We ran DFT-HSE06 on CsFeGeKTe4 (I222, orthorhombic) and found that its magnetization M is 0.50 μ_B/atom.
We ran MS-PBEl on CrRbS2 (R3m, rhombohedral) (+2% biaxial strain in the (10-10) plane, other dimensions held) and found that its magnetization M is 0.75 μ_B/atom.
We ran DFT-HSE06 on Sn2VS3Se3 (P3m1) (at 1 GPa) and found that its magnetization M is 0.11 μ_B/atom.
When Ni2P2Sm (Fmmm, orthorhombic) is calculated with HSEsol, the magnetization M is 0.00 μ_B/atom.